First-principles data

triclinic NaTi2O4 (space group P1), gap: HSE06, wavelength: 589, thickness: 500
functional: r2SCAN+U with independent particles and HSE06's gap
optical absorption coefficient α at 589 nm: 13.70 per μm
photovoltaic efficiency limit for an absorber thickness of 500 nm: 27.5 %
ion-clamped dielectric constant within the independent-particle approximation (IPA): 4.75